monoclinic ZrO2 (space group P21/c), Cl on O's site next to interstitial F, charge -1, spin 1/2, on the O site with 3 Zr at a mean 2.09 Å, about C1 symmetry, nucleus: Zr with 7 O at 2.04 to 2.35 Å and 1 Cl at 3.26 Å, 4.01 Å from the atom with the most spin | HSE06 (remark: hardly checked against measurements for such a metal; much of the isotropic part may be the PAW potential's error; the isotropic part is numerically unsure by about 3 MHz; the orbital term is left out, and may be large; the isotropic part lacks core polarization) | isotropic ⁹¹Zr hyperfine coupling a: 3.15 MHz